Calculated properties

Calculations on p-type transport in stannite Ag2CdGeSe4 [I-42m, no. 121] with HSE06 + spin-orbit coupling yield a S (900 K, doping 1e+18 cm⁻³) of 528 μV/K, a S (900 K, doping 1e+19 cm⁻³) of 505 μV/K, a S (900 K, doping 1e+20 cm⁻³) of 317 μV/K and a S (900 K, doping 1e+21 cm⁻³) of 155 μV/K.

Calculations on p-type transport in tetragonal Ag2CuSbS4 [I-42m, no. 121] with r2SCAN + spin-orbit coupling (remark: The undoped crystal's own electrons and holes change the coefficient by 10 μV/K or more up to 10¹⁹ per cm³ at 300 K, up to 10²⁰ at 600 K and up to 10²⁰ at 900 K, and the second set's often at heavier doping and lower temperature too. Those values, of which some even have their sign reversed, hang on the gap, and on giving electrons and holes the same relaxation time. r2SCAN usually makes a gap too narrow. HSE06 gives these bands a gap of 0.68 eV) yield a S (900 K, doping 1e+18 cm⁻³) of -59 μV/K, a S (900 K, doping 1e+19 cm⁻³) of -41 μV/K, a S (900 K, doping 1e+20 cm⁻³) of 131 μV/K and a S (900 K, doping 1e+21 cm⁻³) of 171 μV/K.

Calculations on CB electrons in triclinic Ca3SiO4Br2 [P-1, no. 2] with HSE06 + spin-orbit coupling yield a S (900 K, doping 1e+18 cm⁻³) of -517 μV/K, a S (900 K, doping 1e+19 cm⁻³) of -321 μV/K and a S (900 K, doping 1e+20 cm⁻³) of -145 μV/K.

Calculations on holes in Pd2Si [P-62m] with r2SCAN + spin-orbit coupling (remark: The undoped crystal's own electrons and holes change the coefficient by 10 μV/K or more up to 10²¹ per cm³ at 300 K, up to 10²¹ at 600 K and up to 10²¹ at 900 K, and the second set's often at heavier doping and lower temperature too. Those values hang on the overlap, and on giving electrons and holes the same relaxation time. HSE06 gives these bands no gap) yield a S (900 K, doping 1e+18 cm⁻³) of 16 μV/K, a S (900 K, doping 1e+19 cm⁻³) of 16 μV/K, a S (900 K, doping 1e+20 cm⁻³) of 15 μV/K and a S (900 K, doping 1e+21 cm⁻³) of 15 μV/K.

Calculations on p-type transport in zinc-blende indium phosphide with r2SCAN + spin-orbit coupling yield a S (900 K, doping 1e+18 cm⁻³) of 680 μV/K, a S (900 K, doping 1e+19 cm⁻³) of 488 μV/K, a S (900 K, doping 1e+20 cm⁻³) of 294 μV/K and a S (900 K, doping 1e+21 cm⁻³) of 123 μV/K.

Calculations on p-type transport in triclinic C4H6ClLiO6 [P-1, no. 2] with HSE06 + spin-orbit coupling (remark: The holes are so heavy that they may hop rather than move in bands, which the calculation assumes) yield a S (900 K, doping 1e+18 cm⁻³) of 869 μV/K, a S (900 K, doping 1e+19 cm⁻³) of 671 μV/K, a S (900 K, doping 1e+20 cm⁻³) of 472 μV/K and a S (900 K, doping 1e+21 cm⁻³) of 273 μV/K.

Calculations on electrons in La2YScO6 [P21/c] with r2SCAN + spin-orbit coupling yield a S (900 K, doping 1e+18 cm⁻³) of -744 μV/K, a S (900 K, doping 1e+19 cm⁻³) of -546 μV/K, a S (900 K, doping 1e+20 cm⁻³) of -349 μV/K and a S (900 K, doping 1e+21 cm⁻³) of -165 μV/K.

With HSE06 + spin-orbit coupling, we obtain for p-type transport in tetragonal yttrium pyrogermanate (Y2Ge2O7) [P43212, no. 96] (remark: The holes are so heavy that they may hop rather than move in bands, which the calculation assumes) a S (900 K, doping 1e+18 cm⁻³) of 883 μV/K, a S (900 K, doping 1e+19 cm⁻³) of 685 μV/K, a S (900 K, doping 1e+20 cm⁻³) of 487 μV/K and a S (900 K, doping 1e+21 cm⁻³) of 289 μV/K.

Calculations on p-type transport in orthorhombic C4H7InO5 [Cmcm, no. 63] with HSE06 + spin-orbit coupling yield a S (900 K, doping 1e+18 cm⁻³) of 753 μV/K, a S (900 K, doping 1e+19 cm⁻³) of 555 μV/K, a S (900 K, doping 1e+20 cm⁻³) of 357 μV/K and a S (900 K, doping 1e+21 cm⁻³) of 162 μV/K.

With HSE06 + spin-orbit coupling, we obtain for p-type transport in tetragonal Ag2HgSiSe4 [I-42m, no. 121] a S (900 K, doping 1e+18 cm⁻³) of 583 μV/K, a S (900 K, doping 1e+19 cm⁻³) of 539 μV/K, a S (900 K, doping 1e+20 cm⁻³) of 344 μV/K and a S (900 K, doping 1e+21 cm⁻³) of 163 μV/K.

With HSE06 + spin-orbit coupling, we obtain for holes in MgTa2O6 [P42/mnm] a S (900 K, doping 1e+18 cm⁻³) of 715 μV/K, a S (900 K, doping 1e+19 cm⁻³) of 517 μV/K, a S (900 K, doping 1e+20 cm⁻³) of 321 μV/K and a S (900 K, doping 1e+21 cm⁻³) of 142 μV/K.

With HSE06 + spin-orbit coupling, we obtain for holes in AgMg2InTe4 [I-42m] a S (900 K, doping 1e+18 cm⁻³) of 657 μV/K, a S (900 K, doping 1e+19 cm⁻³) of 459 μV/K, a S (900 K, doping 1e+20 cm⁻³) of 266 μV/K and a S (900 K, doping 1e+21 cm⁻³) of 106 μV/K.